First-principles data

According to transition-state theory on r2SCAN+rVV10, the reaction O-H* + Hf(NMe2)4 → O-Hf(NMe2)3* + HNMe2 (Hf(NMe2)4 = tetrakis(dimethylamido)hafnium) at a full inhibitor layer of bis(dimethylamino)dimethylsilane (bound by SiMe2(NMe2)2 + H* → SiC4H12N* + C2H7N; 1.7 per nm²) on OH-terminated amorphous HfO2 (6.7 OH nm⁻²) (1.19 nm² surface unit cell, gas-phase pressure of 10 Pa) (remark: not checked against measurements; from a constrained structure, not a true saddle; includes a rearrangement of the surface; one patch of a glass that a learned potential made; the top may be a constrained point on the way into the layer; with estimated vibrations) has a log10(net TOF / s⁻¹) at 150 °C, without competing reactions of -11.2, a log10(net TOF / s⁻¹) at 250 °C, without competing reactions of -10.5 and a log10(net TOF / s⁻¹) at 350 °C, without competing reactions of -10.1.

According to transition-state theory on r2SCAN+rVV10, the reaction C4H10N* + H2O → BuNH2 + OH* at a full inhibitor layer of butylamine (bound by BuNH2 → C4H10N* + ½ H2; 2.5 per nm²) on bare Ru(0001) (1.57 nm² cell, gas at 10 Pa) (remark: this method missed its lab check on layers' densities and losses) has a −k_B d ln k_des/d(1/T) of the gaseous product at 250 °C of 1.26 eV, a base-10 logarithm of the Arrhenius A factor for release of the gaseous product from the surface, in s⁻¹, at 250 °C of 17.8 and a log10(k_des/s⁻¹) of the gaseous product at 250 °C of 5.6.